Calculated properties

[r²SCAN+rVV10] PtK2P2 in #63: ρ_calc = 4.33 g/cc, ΔE vs. competing phases = 28 meV per atom, cohesive energy Ec = 3.64 eV/atom
[GGA-PBEsol] PaIO6 in #148: ρ_calc = 6.04 g/cc
[r²SCAN] K3CdAsTe in Pmc21: ρ_calc = 3.48 g/cc, ΔE vs. competing phases = 101 meV per atom, cohesive energy Ec = 2.25 eV/atom
[r²SCAN] PbRh6GeAs3 in #187: ρ_calc = 10.80 g/cc, cohesive energy Ec = 4.82 eV/atom, total DOS at the Fermi energy = 0.454 per eV per atom